DFT results

formula	case	method	maximum excursion d_max of the primary knock-on atom (PKA) following a recoil of 39.1 eV [angstrom]	maximum excursion d_max of the primary knock-on atom (PKA) following a recoil of 42.8 eV [angstrom]
tungsten(IV) selenide	Se primary knock-on atom (PKA), 2H polytype, bonded to 3 W, 150-atom cell at 0 K, at r2SCAN+rVV10's lattice, kicked about 3° off [0001], 47° from pointing at a bonded neighbour, on a line that passes 0.2 Å from the Se atom 3.3 Å ahead	r2SCAN molecular dynamics	2.51	2.65